Calculated properties

Crystal	Symmetry	System	Method	Remark	Result
yttrium zirconium arsenide YZrAs	I4/mmm	(100) facet, d$_{slab}$ = 4.0 Å	PET-OMAD-S (machine-learned potential)	-	E$_{surf}$ 1.36 J/m^2
ordered Cd$_{0.75}$Zn$_{0.25}$S$_{0.75}$Te$_{0.25}$	P1	indium-on-cadmium substitution (site 2 of 6), 1 of 12 replaced	LDA	doubtful: it includes the strain energy of another functional's geometry	substitution energy 0.66 eV
magnesium yttrium palladium arsenide MgYPd$_{5}$As$_{2}$	P4/mmm	-	LDA	-	calculated bandgap 0.00 eV
intermetallic Ba$_{2}$Ag	P-3m1	(10-10) facet, d$_{slab}$ = 8.2 Å	PBEsol	-	E$_{vac}$ − E$_{F}$ 2.33 eV
copper selenide Cu$_{8}$Se	I4/mmm	(100) facet, d$_{slab}$ = 15.6 Å	PBEsol	-	E$_{surf}$ 1.30 J/m^2
HfCoSi2	Cmcm	(100) surface, 9.3 Å film	HSE06	-	E$_{vac}$ − E$_{F}$ 4.57 eV
Y$_{4}$Ge$_{2}$N	I4/mmm	-	SevenNet-0 (machine-learned potential)	without LO-TO splitting	highest optical phonon frequency at Γ 294 cm^-1
intermetallic Co$_{2}$PtCu$_{5}$	Cmmm	zinc-on-cobalt substitution (next to 2 Co and 10 Cu), 1 of 8 replaced	PBEsol	doubtful	total magnetization of the cell 11.61 μ_B
SrPdGe3	I4mm	-	PBEsol	-	average DOS within approximately ±0.4 eV of the Fermi level 0.326 states/eV per atom
Pt7Cu	Fm-3m	Ti substituting for Pt (next to 2 Cu and 10 Pt), 1 in 28	optB88-vdW	-	average DOS within approximately ±0.4 eV of the Fermi level 1.009 states/eV per atom
ordered SnS$_{1.5}$Te$_{0.5}$	C2/m	ultrathin sheet, 2 monolayers	rVV10	-	ionization potential (IP) 5.99 eV
AgAu8Cu6	R-3	-	BLYP	doubtful: it includes the strain energy of another functional's geometry	E$_{mix}$ (ref. Au$_{3}$Cu$_{2}$ and Ag$_{3}$Cu$_{2}$, both P-3m1) -4.797 meV atom⁻¹
In2Al8N8SbAs	P-4	-	TPSS	-	electron effective mass 0.19 m0
hafnium zirconium tin selenide Hf$_{2}$ZrSnSe$_{8}$	P2/m	neutral tin on the hafnium site (site 2 of 2), 24-atom supercell	rVV10	-	average DOS within approximately ±0.4 eV of the Fermi level 0.314 states/eV per atom
PbCd$_{5}$S$_{3}$Se$_{3}$	Cm	neutral cadmium monovacancy (site 3 of 5), 36-atom supercell	GW (G₀W₀@r²SCAN)	-	calculated largest energy gap near the Fermi level 0.682 eV
intermetallic Pd$_{7}$Au$_{6}$Sn$_{3}$	P4/mmm	neutral gold on the tin site (next to 4 Au and 8 Pd), 32-atom supercell	MGGAC	-	average DOS within approximately ±0.4 eV of the Fermi level 0.313 states/eV per atom
RuAsTe	P21/c	-	HSE06	-	calculated smallest direct gap 1.850 eV
ordered Sn$_{0.5}$Ge$_{0.5}$	P-4m2	antimony-on-germanium substitution (next to 2 Ge and 2 Sn), 1 of 16 replaced	AM05	-	substitution energy 0.16 eV
zirconium tantalum nitride ZrTaN$_{3}$	Pnma	(100) facet, d$_{slab}$ = 5.7 Å	r²SCAN+D3(BJ)-ATM	-	ionization potential (IP) 5.75 eV
ordered Ga$_{0.5}$Al$_{0.5}$Sb	Pca2$_{1}$	-	PET-OMat-S (machine-learned potential)	without LO-TO splitting	highest optical phonon frequency at Γ 285 cm^-1
intermetallic SrTl	-	film with its surfaces parallel to the (110) planes, around 8 Å in thickness	HSE06	-	average DOS within approximately ±0.2 eV of the Fermi level 0.736 states/eV per atom
intermetallic Ca$_{3}$PdIn$_{3}$Sn$_{2}$	P-62m	(10-10) facet, d$_{slab}$ = 13.1 Å	r2SCAN	-	⟨d$_{NN}$⟩ 2.961 Å; height difference between the highest and lowest nuclei in the film 11.67 Å; minimum distance between any two atoms 2.852 Å
Cs$_{3}$H$_{2}$F	I4/mmm	(100) facet, d$_{slab}$ = 4.3 Å	PET-MAD-S 1.6 (machine-learned potential)	-	E$_{surf}$ 0.20 J/m^2
germanium(II) sulfide	Amm2	neutral hydrogen interstitial, 24-atom supercell	r²SCAN+rVV10	-	max. displacement of host atoms 0.317 Å